According to r2SCAN with HSE06 band edges, a Li-for-Sr substitution (LiSr) in O6PtSr3Zn (R-3c) (remark: further charges may be stable) has an acceptor level (0/-) above Ev of 0.78 eV and an acceptor level (0/-) below Ec of 3.61 eV.

According to r2SCAN meta-GGA, a (100)-oriented CuP2Y surface (P4/nmm) (CuP2Y-terminated, with CuP2Y beneath) has a mean in-plane tensile surface stress of 0.3 N/m.

At the r2SCAN meta-GGA level, a (110)-oriented Heusler Co2GaHf surface (Co2GaHf-terminated, with Co2GaHf beneath) shows a work function of 4.3 eV.

At the r2SCAN with HSE06 band edges level, a vacant As site (VAs) in AlAsSeZn (R3m) (Δμ at the growth limit of lowest defect ΔHf) (remark: further charges may be stable) shows a formation energy (charge -3, Fermi level at VBM) of 9.25 eV.

At the r2SCAN+rVV10 level, KLiPbSe2 (C2/m) shows a layer exfoliation energy of 17.3 meV/Å^2, an E_exf per atom of 66 meV atom⁻¹ and an exfoliation energy from a more stable stacking of 21.7 meV/Å^2.

According to r2SCAN+rVV10, C10H8N6Se2Zn (Cmce) has a layer exfoliation energy of 18.1 meV/Å^2, an E_exf per atom of 28 meV atom⁻¹, an ionisation energy of the monolayer of 5.29 eV and an electron affinity of the monolayer of 3.23 eV.

At the r2SCAN meta-GGA level, a (101)-oriented C4Nb4Sc surface (I4/m) (Nb-terminated, with C and Nb beneath) shows a mean in-plane tensile surface stress of 0.2 N/m.

According to r2SCAN+rVV10 with HSE06 band edges, a Sn-for-In substitution (SnIn) in CuPt-ordered AsIn2P (at (0, 0, 0), Wyckoff 3a) has a donor level (+/0) above Ev of 0.82 eV and a donor level (+/0) below Ec of 0.01 eV.